Calculated properties

Calculations on triclinic C6H16Al2Cl4N2 (space group P-1) (at 1.5 GPa) with rVV10 (remark: without LO-TO splitting) yield an ω_max(Γ) of 3063 cm-1.